Calculated properties

compound  symmetry  system  method  remark  result
SnSi2Ge3  I-4m2  -  PET-OMAD-S (machine-learned potential)  -  frequency of the lowest Γ-point optical mode (negative values denote imaginary frequencies) 52.65 cm-1
rocksalt sodium bromide  Fm-3m  (001) surface, 6.0 Å thick  GGA-PBE  doubtful  average distance from each atom to its closest neighbor 2.955 Å; closest atom–atom distance 2.955 Å
ordered PbSe0.5S0.5  -  sheet  r2SCAN meta-GGA  -  EA 2.77 eV
monoclinic SnGeSiN4  P21/m  -  DFT-LDA  -  static dielectric constant κ 10.7
SiO2  C2  As substituting for O (site 3 of 5), 1 in 16  GGA-PBEsol  -  total magnetic moment per cell 1 μ_B; maximum local spin moment 0.391 μ_B
monoclinic ordered GeSe0.5Te0.5  Cm  (010) surface, 6.1 Å thick  GGA-PBEsol  -  EA 4.33 eV
rhombohedral ordered Cd0.25Zn0.75S0.75Se0.25  R3m  Bi substituting for Cd, 1 in every 4 substituted  GGA-PBEsol  -  a 7.925 Å; c-axis length 9.582 Å; mean dopant-site bond length (CN = 4) 2.771 Å; lattice volume change on a per-atom basis 1.903 %
zincblende aluminum phosphide  -  (110) surface, 5.8 Å thick  HSE06 hybrid DFT  -  VBM depth below vacuum 6.07 eV